H/GaN(0001), with the reaction site excluded from the H coverage, reaction B(C2H5)3(g) + NH2* → NH(B(C2H5)2)* + C2H6(g) (exchange with a surface group; the two bonds swap partners) at a surface Ga atom, 0.75 ML H coverage, H on an adjacent Ga, 1.05 nm² surface cell
functional: ωB97M-V//r2SCAN+rVV10
remark: not checked against measurements; the surface rearranged as it relaxed
adsorption energy of the reactant before it reacts (negative values mean binding): -1.18 eV
reaction energy from separated reactants to separated products: -1.06 eV
reaction energy ΔE, separated reactants → adsorbed products (before desorption): -1.68 eV
E_des of the gaseous product: 0.62 eV

α-cristobalite SiO2(101) with 4.9 single silanols per nm², reaction O-SiHMe(OEt)* + H2O → O-SiHMe(OH)* + EtOH (co-reactant's ligand exchange; following O-H* + SiHMe(OEt)2 → O-SiHMe(OEt)* + EtOH; the grafted Si is bonded to one O of the surface), 1.63 nm² cell
functional: HSE06-D3(BJ)//r2SCAN+rVV10 with a CCSD(T) cluster correction
remark: not checked against measurements
ΔE_ads of the pre-reaction complex (negative when bound): -0.76 eV
reaction energy from separated reactants to separated products: 0.10 eV
ΔE (separated reactants → adsorbed products, before desorption): -0.73 eV
desorption energy E_des of the gaseous product: 0.83 eV

β-Si3N4(0001) (NH2: 6.0 nm⁻², NH: 6.0 nm⁻²), etch step (*N)2(*NH)GeF + HCl(g) → (*N)2GeClF···*NH2 (HCl adding across the Ge-N back bond (to *NH); Ge in place of the reacting Si atom), A_cell = 1.50 nm²
functional: r2SCAN+rVV10
remark: not checked against measurements; a proton is already shared or passed in the adsorbed state
ΔE_ads prior to reaction (< 0 when bound): -1.10 eV

H/Si(111) at a coverage of one H on every top-layer Si atom, etch step (*Si)GeH2(OH) + H(g) → *Si• + GeH3(OH)(g) (H• breaking the last Ge-Si back bond, from the Ge side), A_cell = 1.15 nm²
functional: RPBE//r2SCAN+rVV10
remark: not checked against measurements
ΔE_ads prior to reaction (< 0 when bound): 0.12 eV
reaction energy from separated reactants to separated products: -1.20 eV
energy of the adsorbed products relative to the separated reactants: -1.05 eV
desorption energy of the gas-phase product: -0.15 eV

LaCl3(10-10), ligand transfer Cl* + HCOOH → HCOO* + HCl, which hands HCOO to a top La atom (originally bonded to 8 Cl), 1.96 nm² cell
functional: rev-vdW-DF2//r2SCAN+rVV10
remark: not checked against measurements
ΔE_ads before reaction (negative if bound): -1.01 eV
reaction energy from the separated reactants to the separated products: -0.31 eV
reaction energy before product desorption, relative to the separated reactants: -0.52 eV
desorption energy (E_des) of the gas-phase product: 0.21 eV

fluorinated β-Ga2O3(010), with 11.6 F per nm², ligand transfer F* + B(OCH3)3 → OCH3* + BF(OCH3)2, which hands OCH3 to a top Ga atom (originally bonded to 3 F and 2 O), 1.37 nm² cell
functional: RPBE//r2SCAN+rVV10
remark: not checked against measurements; the surface is metastable, as it has a lower form
ΔE_ads before reaction (negative if bound): -0.14 eV
reaction energy from the separated reactants to the separated products: 0.20 eV
reaction energy before product desorption, relative to the separated reactants: 1.15 eV
desorption energy (E_des) of the gas-phase product: -0.94 eV
reaction energy from the separated reactants to the separated products, in the surface's lowest form found: -0.20 eV

germanium (100)-(2×1) with a single hydrogen on each dimer atom, etch step (*Ge)2GeI2 + I(g) → (*Ge)GeI3 + *Ge• (I• breaking the Ge-Ge back bond; once the site has reacted with 1 HI), 1.28 nm² slab cell
functional: HSE06-D3(BJ)//r2SCAN+rVV10
remark: not checked against measurements; without the halogen atom's spin-orbit coupling
ΔE_ads before reaction (negative if bound): -0.76 eV
reaction energy relative to the separated reactants: -0.92 eV

(0001) surface of α-Al2O3, hydroxylated with 15.3 bridging OH per nm², reaction O-AlMeCl* + H2O2 → O-AlCl(OMe)* + H2O (oxidant's insertion; following O-H* + AlMe2Cl → O-AlMeCl* + CH4; the grafted Al is bonded to one O and two OH of the surface), A_cell = 1.37 nm²
functional: HSE06-D3(BJ)//r2SCAN+rVV10
remark: not checked against measurements
ΔE_ads of the pre-reaction complex (negative when bound): -0.69 eV
reaction energy from separated reactants to separated products: -4.16 eV
ΔE (separated reactants → adsorbed products, before desorption): -4.75 eV
desorption energy E_des of the gaseous product: 0.59 eV

hydroxylated monoclinic HfO2 (-111) surface with 2.3 terminal OH/nm² and 2.3 bridging OH/nm², etch step HBr(g) → Br (on 1 Hf) + H (on 1 O), with the surface's H-O formed, and O-H parted (HBr splitting its H-Br bond, starting over Hf and O), 1.31 nm² slab cell
functional: RPBE//r2SCAN+rVV10
remark: not checked against measurements
ΔE_ads before reaction (negative if bound): 0.04 eV
reaction energy relative to the separated reactants: -0.94 eV

fluorinated bixbyite In2O3(111), with 3.4 F per nm², ligand transfer F* + Al(CH3)3 → CH3* + AlF(CH3)2, which hands CH3 to a top In atom (originally bonded to 3 O and 3 F; already with 2 CH3 in place of as many F; already 2.7 Å from its original site), 1.78 nm² cell
functional: ωB97M-V//r2SCAN+rVV10
remark: not checked against measurements; the reagent may bind far more strongly at the surface's O
ΔE_ads before reaction (negative if bound): -1.92 eV

clean GaAs(110), etch step *GaBr + HBr(g) → *GaBr-Br + H (on 1 As), where Br is shared with Ga (HBr splitting its H-Br bond; once the site has reacted with 1 HBr), A_cell = 1.35 nm²
functional: r2SCAN+rVV10
remark: not checked against measurements
ΔE_ads prior to reaction (< 0 when bound): -0.77 eV
product energy relative to the separated reactants: -0.55 eV

H-terminated Si0.5Ge0.5(100)-(2×1) with one H per dimer atom, reaction Si-H* + ZrCp(NMe2)3 → Si-Zr(C5H5)(NMe2)2* + HNMe2 (ligand exchange on a hydrogen-ended surface), in-plane supercell area 1.22 nm²
functional: ωB97M-V//r2SCAN+rVV10
remark: not checked against measurements; one random arrangement of the alloy
adsorption energy of the reactant before it reacts (negative values mean binding): -0.80 eV
reaction energy from separated reactants to separated products: -0.39 eV
reaction energy ΔE, separated reactants → adsorbed products (before desorption): -0.92 eV
E_des of the gaseous product: 0.53 eV